crystal, method, remark, BDE_298 [kJ/mol]
gas-phase reaction GeH3(OSiMe3) → GeH3 + OSiMe3, r²SCAN-D4//PBE0-D3(BJ), not checked against measurements, 405.0
gas-phase reaction Ti(NMe2)(OMe)3 → Ti(OMe)3 + NMe2, ωB97M(2)//PBE0-D3(BJ), not checked against measurements, 297.3